Computed values

Formula, System, Theory, Remark, ΔE‡_elec(gas) contribution to ΔG‡ (25 °C) [kJ mol⁻¹], Continuum solvation component of the Gibbs free energy barrier at 25 °C [kJ mol⁻¹], ZPE correction to the activation free energy at 25 °C [kJ mol⁻¹], Thermal enthalpy correction to ΔG‡ (excluding ZPE) at 25 °C [kJ mol⁻¹], Entropy correction (-TΔS) to the Gibbs activation energy at 25 °C [kJ mol⁻¹]
silicon native-oxide cluster Si(OSiH3)2(SiH3)-H: Si-H cleavage by aqueous HF2⁻ with NH4⁺, "3 additional explicit water molecules, 1 M preassociated etchant, associative pathway", ωB97M-V/SMD//B3LYP-D4, this method missed its lab check, 27.7, -24.2, 1.9, -0.4, 57.1
the aqueous cleavage of the Si-N bond of Si(NH2)2F-N(SiH3)2 (a cluster model of silicon nitride) by water (helped by H3PO4), "3 further explicit waters, etchant at 1 mol/L, associative path", ωB97M-V/SMD//B3LYP-D4, "this method missed its lab check; probably overstates the barrier, as another protonated group would leave first; counts from a minimum that may not be reached; ωB97M-V's Si-N barriers are far below those from measured etch rates", 225.7, -174.2, -11.4, 0.1, -1.2
the aqueous cleavage of the Si-Si bond of SiH2(SiH3)-SiH3 (a cluster model of silicon) by OH⁻, "no further explicit waters, etchant at 1 mol/L, associative path", ωB97M-V/SMD//B3LYP-D4, this method missed its lab check; with so few waters the barrier may be far off, -105.4, 98.1, 7.0, -1.5, 30.1
aqueous cleavage of the Si-O bond of Si(OH)2-O in the ring Si(OH)2O(SiH2O) (a cluster model of strained SiO2) by OH⁻ with N(CH3)4⁺, "3 additional explicit water molecules, 1 M preassociated etchant, associative pathway", ωB97M-V/SMD//B3LYP-D4, this method missed its lab check, 70.9, -24.7, -11.7, -2.8, 5.6
the aqueous cleavage of the Si-H bond of SiH(GeH3)2-H (a cluster model of SiGe) by HF2⁻ with NH4⁺, "3 further explicit waters, etchant at 1 mol/L, its parts already together, associative path", ωB97M-V/SMD//B3LYP-D4, this method missed its lab check, 44.7, -8.8, -0.9, 2.1, 46.4
the aqueous cleavage of the In-N bond of In(NH2)2(NH3)-NHIn(NH2)2(NH3) (a cluster model of InN) by acid hydrolysis with H3O⁺, "3 further explicit waters, etchant at 1 mol/L, hydrolysis", ωB97M-V/SMD//B3LYP-D4, "this method missed its lab check; the metal has fewer neighbors than in many solids, so may react far more easily than its film; the metal may hold too few waters; ωB97M-V's barriers on metals are below measured ones; forms with a further bridge, which can be much lower, were left out", 54.9, 20.4, -2.1, -3.3, 7.9
aqueous-phase Si–Br bond cleavage by H2O in a Si(SiH3)3–Br cluster representing silicon after halogen etching, "no further explicit waters, etchant at 1 mol/L, direct path with no adduct", ωB97M-V/SMD//B3LYP-D4, "this method missed its lab check; rough, as its top isn't a saddle", 274.5, -204.3, 10.2, -1.9, 24.9
Si-N bond scission by aqueous HF in SiF3-N(SiH3)2 (a model cluster for Si3N4), "1 M etchant, 4 more waters treated explicitly, associative channel", ωB97M-V/SMD//B3LYP-D4, "this method missed its lab check; rough, as its top isn't a saddle; ωB97M-V's Si-N barriers are far below those from measured etch rates", -26.3, 0.9, 6.4, 3.0, 49.9
"aqueous cleavage of the Si-H bond of SiH-H on an edge of a ten-atom cage cut from silicon and capped with H, as on a (100) face (a cluster model of silicon) by HF with H3O⁺", "explicit solvation by 3 extra waters, 1 molar etchant in preassociated form, direct channel, not via an adduct", ωB97M-V/SMD//B3LYP-D4, this method missed its lab check, 41.1, 0.1, 1.5, 1.2, 54.9
the aqueous cleavage of the Mo-O bond of MoO2(OH)-OMoO2OH (a cluster model of MoO3) by HF, "4 further explicit waters, etchant at 1 mol/L, a path on which the metal first binds the new group", ωB97M-V/SMD//B3LYP-D4, "this method missed its lab check; the metal has fewer neighbors than in many solids, so may react far more easily than its film; the metal may hold too few waters; ωB97M-V's barriers on metals are below measured ones; forms with a further bridge, which can be much lower, were left out", 93.6, -32.2, -8.0, -2.4, 4.1
Hf–O bond cleavage by H3PO4 in the hafnium silicate cluster model Hf(OH)3-OSi(OH)3 in aqueous solution, "3 added explicit waters, c(etchant) = 1 mol/L, via initial addition of the new group to the metal", ωB97M-V/SMD//B3LYP-D4, "this method missed its lab check; the metal has fewer neighbors than in many solids, so may react far more easily than its film; the metal may hold too few waters; ωB97M-V's barriers on metals are below measured ones; forms with a further bridge, which can be much lower, were left out", -67.0, 135.0, -8.5, -3.4, 6.2
cleavage of the Si–Si bond in the Si cluster model SiF3-SiH2OH by HF in water, "1 M etchant, 3 more waters treated explicitly, associative channel", ωB97M-V/SMD//B3LYP-D4, this method missed its lab check, 124.7, -41.7, -1.6, -1.4, 3.1